With EV93, we obtain for ZrTi3N4 (space group I4/mmm) a calculated band gap Eg of 0.00 eV.
Calculations on ordered Cs1.5K1.5H2F (space group C2) with r²SCAN+D3(BJ)-ATM+SOC yield a mh* (harmonic average over directions) of 1.281 mₑ.